DFT results

Task: estimate the r2SCAN+SOC result for substitutional Hf on the Mo site (Hf_{Mo}) (site 3 of 5) in TaWMo₁₄ (P4/mmm) (on 1 of 28 sublattice sites).
Answer: DOS near EF (about ±0.4 eV) 0.485 states/eV per atom

Task: estimate the hybrid DFT (HSE06) result for the (001) surface of LaVO4 (I41/a) (8.9 Å film).
Answer: average nearest-neighbour interatomic distance 1.825 Å, film thickness t from the outermost nuclear positions 7.701 Å and shortest interatomic contact 1.672 Å

Q: What does r2SCAN+rVV10 give for a 2D sheet of In₄Se₃S (P2/m) (layer count 1) (remark: doubtful: it includes the strain energy of another functional's geometry)?
A: The formation energy is -0.62 eV atom⁻¹.

Task: estimate the PBEsol+DMFT result for the (110) surface of Hf2NbCN2 (I4mm) (4.5 Å film).
Answer: long-time d-shell moment in the paramagnet (maximum over sites) 0.137 Bohr magnetons, highest instantaneous on-site magnetic moment of the d electrons 1.615 Bohr magnetons and ratio of the quasiparticle effective mass to the band mass 1.059